| compound | space group | system | method | formation energy [eV] |
|---|---|---|---|---|
| hexagonal HfZr<sub>5</sub>N<sub>6</sub> | P-6m2 | neutral Zr<sub>Hf</sub> center, 48-atom cell, from the pure elements | r²SCAN | -0.07 |
| tetragonal Sc<sub>4</sub>CNO<sub>2</sub> | I4/mmm | neutral v<sub>O</sub> center, 40-atom cell, from the pure elements | PBEsol | 6.70 |